formula & system & functional & remark & initial-state ΔBE(Ti 2p) vs. defect-free crystal (single atom at r = 1.5 Å from defect center) [eV] & initial-state ΔBE(Ti 2p) vs. defect-free crystal (single atom at r = 1.6 Å from defect center) [eV] & initial-state ΔBE(Ti 2p) vs. defect-free crystal (single atom at r = 3.1 Å from defect center) [eV] & initial-state ΔBE(Ti 2p) vs. defect-free crystal (single atom at r = 3.2 Å from defect center) [eV] \\
\hline
anatase (TiO2) & defect pair of a N substitutional on O and a F substitutional on O, charge 0 & r2SCAN & such values missed their lab check, which had only other elements & -0.61 & -0.40 & -0.39 & -0.08 \\